Si, Cu–Ge complex (Cu(i)–Ge(Si)), charge 0, spin 1/2, about C2v symmetry, nucleus: Cu with 9 Si at 2.42 to 2.76 Å and 1 Ge at 2.79 Å, part of the defect and with the most spin / r2SCAN on HSE06 geometries (remark: transition-metal guests' couplings missed their lab check; probably depends on the cell's size) / isotropic hyperfine coupling constant a_iso for ⁶³Cu: 1472 MHz / ⁶³Cu anisotropic hyperfine constant b (A∥ = a + 2b): -0.48 MHz
tetragonal GeO2, Cu dopant on a Ge site, charge -2, spin 1/2, about C2h symmetry, nucleus: Cu with 6 O at 1.95 to 2.05 Å, part of the defect and with the most spin / r2SCAN on HSE06 geometries (remark: transition-metal guests' couplings missed their lab check; much of the isotropic part may be the PAW potential's error; the orbital term is left out, and may be large) / isotropic hyperfine coupling constant a_iso for ⁶³Cu: -230 MHz
sapphire (Al2O3), Cu–N complex (Cu(i)–N(O)), charge +1, spin 1/2, about C1 symmetry, nucleus: Cu with 1 N at 1.90 Å, 5 O at 1.96 to 2.05 Å and 2 Al at 2.22 to 2.25 Å, part of the defect and with the most spin / DD-PBE0 on HSE06 geometries (remark: transition-metal guests' couplings missed their lab check; much of the isotropic part may be the PAW potential's error; the orbital term is left out, and may be large) / isotropic hyperfine coupling constant a_iso for ⁶³Cu: -90.4 MHz
monoclinic HfO2 in P21/c, Sn on Hf's site next to interstitial Cu, charge 0, spin 1/2, about C1 symmetry, nucleus: Cu with 3 O at 1.97 to 2.03 Å, 1 Sn at 2.45 Å and 2 Hf at 2.75 Å, part of the defect, 2.45 Å from the atom with the most spin / PBEsol on HSE06 geometries (remark: transition-metal guests' couplings missed their lab check; this charge is never the stable one; much of the isotropic part may be the PAW potential's error; the orbital term is left out, and may be large) / isotropic hyperfine coupling constant a_iso for ⁶³Cu: 258 MHz